DFT results

PBEsol predicts that Rb3KS2 in P-4m2 has a formation energy per atom of -1.04 eV atom⁻¹.

LAK predicts that hexagonal HfZrGeN in P6̄m2 has a formation energy per atom of -1.13 eV atom⁻¹.

optB88-vdW predicts that W2Mo2Se5Te3 in P3m1 (remark: doubtful: it includes the strain energy of another functional's geometry) has a formation energy per atom of -0.39 eV atom⁻¹.

revTPSS predicts that tetragonal Hf₂ZrIn in P4/mmm (remark: doubtful: it includes the strain energy of another functional's geometry) has a formation energy per atom of -0.12 eV atom⁻¹.

MACE-MPA-0 (machine-learned potential) gives Sc2SiO5 in Cmc21 a formation energy per atom of -3.34 eV atom⁻¹.

HSE06 predicts that tetragonal Ta₅W in P4/mmm has a formation energy per atom of -0.04 eV atom⁻¹.

SOGGA gives tetragonal TaNb₂IrNi₂ in I4/mmm a formation energy per atom of -0.28 eV atom⁻¹.

PBEsol gives tetragonal CsMg₄As₃ in P4/mmm a formation energy per atom of -0.65 eV atom⁻¹.